C₁₁H₉FN₂O₅ (No. 2)
functional: DFT-HSE06
calculated lowest direct bandgap: 4.11 eV
calculated Eg (with SOC): 4.11 eV

CuMn₂O₉Sr₄ (No. 1)
functional: r2SCAN+U
calculated lowest direct bandgap: 2.32 eV

BFeO₃ (No. 194)
functional: DFT-HSE06
calculated lowest direct bandgap: 2.96 eV

Br₄GdH₂Sc (No. 187)
functional: DFT-HSE06
calculated lowest direct bandgap: 3.72 eV

Ag₃PSe₄ (No. 31)
functional: DFT-HSE06
calculated lowest direct bandgap: 1.54 eV
calculated Eg (with SOC): 1.40 eV

hexagonal BaI₂
functional: DFT-HSE06
calculated lowest direct bandgap: 3.88 eV
calculated Eg (with SOC): 3.50 eV
calculated min. direct gap (incl. SOC): 3.50 eV

IrSnTcTi (No. 216)
functional: DFT-r2SCAN
calculated lowest direct bandgap: 0.43 eV
calculated Eg (with SOC): 0.17 eV

Cs₄O₁₇Pu₃Si₄ (No. 12)
functional: DFT-HSE06
calculated lowest direct bandgap: 1.22 eV

C₇H₆ClN₅ (No. 14)
functional: r2SCAN+rVV10
calculated lowest direct bandgap: 3.82 eV

B₃S₁₀Tl₃ (No. 2)
functional: DFT-r2SCAN
calculated lowest direct bandgap: 2.23 eV
calculated Eg (with SOC): 2.03 eV

CeMnS₃Tl (No. 62)
functional: DFT-r2SCAN
calculated lowest direct bandgap: 0.94 eV
calculated Eg (with SOC): 0.88 eV

Am₂Ba₃O₇ (No. 139)
functional: DFT-HSE06
calculated lowest direct bandgap: 1.84 eV